DFT results

crystal & symmetry & case & theory & remark & result \\
\hline
gas-phase dissociative electron attachment e⁻ + SnMeEt → SnMe⁻ + C2H5 & - & - & B2GP-PLYP-D3(BJ)//ωB97X-D3(BJ) & not checked against measurements & thermodynamic energy threshold E$_{thr}$ at 0 K 1.31 eV \\
InGaZnO$_4$ in the amorphous state & - & In atom (bonded to 6 O; 3.70 Å from the defect) at interstitial H (charge -1; as H on metal; nearest metals In at 1.8 Å, Zn at 2.0 Å, Ga at 2.9 Å, Ga at 3.0 Å and Ga at 3.2 Å) & DFT (r2SCAN) & such values missed their lab check, which had only other elements; a learned potential made the glass; usually not the lowest form at this charge; includes a lasting rearrangement of the glass & ¹¹⁵In quadrupole coupling C_Q (eQV_zz/h) -140 MHz; η$_Q$ 0.73 \\
gas-phase reaction WCl5 + HOSiH2OSiH2OH → W(OSiH2OSiH2OH)Cl4 + HCl & - & path: proton relay through the neighboring OH; second reactant: a molecular model of a pair of neighbouring silanols; surface modeled: silica & ωB97M-V//ωB97X-D3(BJ) & not checked against measurements; the direct proton transfer may be lower; strong spin-orbit coupling is left out & activation enthalpy at 298 K relative to the separated reactants on the doublet surface -45.1 kJ mol⁻¹ \\
pair of neutral Ta and Tl atoms in vacuum & - & lowest-energy electronic state found & scalar-relativistic r²SCAN & - & HOMO energy at 0.45 Å -4.39 eV; HOMO energy at 0.5 Å -3.18 eV; HOMO energy at 0.6 Å -3.52 eV; HOMO energy at 0.7 Å -5.17 eV; HOMO energy at 0.8 Å -4.45 eV; HOMO energy at 0.9 Å -4.41 eV \\
NiAs-type NiBi & P6$_3$/mmc & r2SCAN-relaxed structure & r²SCAN + spin-orbit coupling & - & ⟨v$_F$⟩ 6.54 ×10⁵ m/s \\
gas-phase ion-pair formation e⁻ + GaMe2(CH2SiMe3) → GaMe2⁺ + CH2SiMe3⁻ + e⁻ & - & - & PBE0-D3(BJ)//ωB97X-D3(BJ) & not checked against measurements & thermodynamic energy threshold E$_{thr}$ at 0 K 8.39 eV \\
gas-phase dissociation GaMe(dmae)⁻ → GaMe + dmae⁻ & - & dmae: 2-dimethylaminoethoxo & ωB97M-V//ωB97X-D3(BJ) & not checked against measurements & ΔE of dissociation at 0 K 1.94 eV \\
substitutional Si at a site 4.4 Å below the Mo(110) surface & - & - & BEEF-vdW on rescaled rev-vdW-DF2 geometries & the same calculation in rev-vdW-DF2 missed its lab check on pure metals & Si-for-Mo substitution energy vs. solid silicon and molybdenum -0.46 eV \\
amorphous In-Ga-O with In:Ga = 1:1 & - & O atom (bonded to 4 In; 2.84 Å from the defect) at an O vacancy holding two H (charge 0; as two H on metals; the missing O was bonded to 1 In and 2 Ga; nearest metals Ga at 1.8 Å, In at 2.1 Å, Ga at 2.9 Å, Ga at 3.0 Å and Ga at 3.3 Å) & LAK on r²SCAN geometries & such values missed their lab check; a learned potential made the glass; includes a lasting rearrangement of the glass & ¹⁷O quadrupole coupling constant (C_Q) 1.71 MHz \\
all-amorphous HfO$_2$-on-InGaZn$_4$O$_7$ stack & - & Ga atom (bonded to 5 O at 1.86 to 2.00 Å; 5.9 Å into the amorphous InGaZn4O7 from the interface) in a stack & r²SCAN ΔSCF on HSE06 geometries & atoms' shifts narrowly missed their lab check; one small model of the interface & Ga 2p binding energy shift relative to the average inside the amorphous InGaZn$_4$O$_7$ 0.00 eV \\
one Pb atom on free-standing monolayer 1H-TaS2 with one Ta vacancy & - & where it lands, in a periodic sheet of 47 atoms & rev-vdW-DF2 & - & work function on the adatom side of the sheet 5.54 eV \\
H-covered Si(001)-2×1, strained by −1.5% in its plane & - & reaction H* + H* → H2(g) (recombinative desorption) with one atom from each of two neighbouring top atoms that aren't dimerised (SiH-H and SiH-H), 2.29 nm² cell & RPBE//r²SCAN+rVV10 & r2SCAN+rVV10 missed its lab check on barriers; a lower path may exist & E$_a$ 2.52 eV; reverse reaction barrier relative to the adsorbed product state 2.64 eV \\
zinc-blende GaAs & F$\bar{4}$3m & V$_\text{Ga}$, charge state -2, total spin 1/2, approximate point group C3v & PBEsol on HSE06 geometries & sensitive to the k-mesh & total spin-up minus spin-down population of the As atoms 0.83 electrons; total spin-up minus spin-down population of the Ga atoms 0.17 electrons \\
otherwise H-covered 4H-SiC(0001) with bilayer steps & - & reaction C3H8(g) → CH(CH3)2* + H* (dissociative adsorption; CH(CH3)2 goes to the Si atom and H to the C atom) at an atom of a step's edge and a top atom bonded to it (bare C and bare Si), 2.62 nm² cell & transition-state theory on rev-vdW-DF2//r²SCAN+rVV10 & r2SCAN+rVV10 missed its lab check on barriers & log10 of the rate coefficient in s⁻¹ for crossing the barrier out of the adsorbed state at 1100 °C 9.1 \\
gas-phase reaction CoCp2 + Si(OH)(NH2)3 → Co(OSi(NH2)3)Cp + CpH & - & second reactant: a molecular model of a silanol on nitride; surface modeled: silicon nitride & ωB97X-D3(BJ) & another of the model's groups binds in the highest saddle, which may lie too low & ΔS‡ (298 K, 1 bar, doublet path, vs. separated reactants) -185.4 J/(mol K); ZPE correction to the doublet barrier height measured from the isolated reactants -5.6 kJ mol⁻¹ \\
wurtzite CdSe & P63mc & Li on Cd's site, with the pure elements as reservoirs & rev-vdW-DF2 with HSE06 band edges & not checked against measurements & defect formation energy E^f for a mid-gap Fermi level -0.37 eV; preferred defect charge q with the electron chemical potential at mid-gap -1 e \\